Computed values

## gaseous Mg(SiH3)2, name: bis(silyl)magnesium
binary-encounter-Bethe (BEB) theory on Hartree-Fock orbitals with an ωB97M-V threshold results
remark: this method missed its lab check
peak total electron-impact ionization cross section: 12.9 Å²

## gaseous AsMe2, name: dimethylarsenic
binary-encounter-Bethe (BEB) theory on G0W0 levels//ωB97X-D3(BJ) results
remark: this method missed its lab check
peak total electron-impact ionization cross section: 11.0 Å²

## gaseous Ir(hfac), name: (hexafluoroacetylacetonato)iridium
binary-encounter-Bethe (BEB) theory on G0W0 levels//ωB97X-D3(BJ) results
remark: not checked against measurements
peak total electron-impact ionization cross section: 25.9 Å²
electron energy at the peak of the ionization cross section: 94 eV

## gaseous TaI4, name: tantalum tetraiodide
binary-encounter-Bethe (BEB) theory on G0W0 levels//ωB97X-D3(BJ) results
remark: not checked against measurements
peak total electron-impact ionization cross section: 27.6 Å²
electron energy at the peak of the ionization cross section: 54 eV

## gaseous AsH2(OtBu), name: (tert-butoxy)arsine
binary-encounter-Bethe (BEB) theory on Hartree-Fock orbitals with an ωB97M-V threshold results
remark: this method missed its lab check
peak total electron-impact ionization cross section: 16.1 Å²

## gaseous SnH3Br, name: bromotrihydridotin
binary-encounter-Bethe (BEB) theory on Hartree-Fock orbitals with an ωB97M-V threshold results
remark: this method missed its lab check
peak total electron-impact ionization cross section: 9.46 Å²

## gaseous SnMeF2, name: difluoro(methyl)tin
binary-encounter-Bethe (BEB) theory on Hartree-Fock orbitals with an ωB97M-V threshold results
remark: this method missed its lab check
peak total electron-impact ionization cross section: 7.72 Å²

## gaseous GaMe2(GeH3), name: (germyl)dimethylgallium
binary-encounter-Bethe (BEB) theory on G0W0 levels//ωB97X-D3(BJ) results
remark: this method missed its lab check
peak total electron-impact ionization cross section: 14.9 Å²

## gaseous S(OH)(OEt), name: ethoxo(hydroxo)sulfur
binary-encounter-Bethe (BEB) theory on Hartree-Fock orbitals with an ωB97M-V threshold results
remark: this method missed its lab check
peak total electron-impact ionization cross section: 11.6 Å²

## gaseous Sb2, name: diantimony
binary-encounter-Bethe (BEB) theory on Hartree-Fock orbitals with an ωB97M-V threshold results
remark: this method missed its lab check
peak total electron-impact ionization cross section: 11.4 Å²

## gaseous Co(O)H, name: hydridooxocobalt
binary-encounter-Bethe (BEB) theory on G0W0 levels//ωB97X-D3(BJ) results
remark: not checked against measurements
peak total electron-impact ionization cross section: 5.54 Å²
electron energy at the peak of the ionization cross section: 98 eV

## gaseous MoMe6, name: hexamethylmolybdenum
binary-encounter-Bethe (BEB) theory on G0W0 levels//ωB97X-D3(BJ) results
remark: not checked against measurements
peak total electron-impact ionization cross section: 27.4 Å²
electron energy at the peak of the ionization cross section: 68 eV

## gaseous SnCl3(NH2), name: amidotrichlorotin
binary-encounter-Bethe (BEB) theory on Hartree-Fock orbitals with an ωB97M-V threshold results
remark: this method missed its lab check
peak total electron-impact ionization cross section: 14.4 Å²

## gaseous LaCl3(AsH3), name: (arsine)trichlorolanthanum
binary-encounter-Bethe (BEB) theory on G0W0 levels//ωB97X-D3(BJ) results
remark: not checked against measurements
peak total electron-impact ionization cross section: 21.5 Å²
electron energy at the peak of the ionization cross section: 64 eV

## gaseous SiH3(NEt2), name: (diethylamino)silane
binary-encounter-Bethe (BEB) theory on Hartree-Fock orbitals with an ωB97M-V threshold results
remark: this method missed its lab check
peak total electron-impact ionization cross section: 16.9 Å²

## gaseous InEt2Cl, name: chlorodiethylindium
binary-encounter-Bethe (BEB) theory on G0W0 levels//ωB97X-D3(BJ) results
remark: this method missed its lab check
peak total electron-impact ionization cross section: 20.5 Å²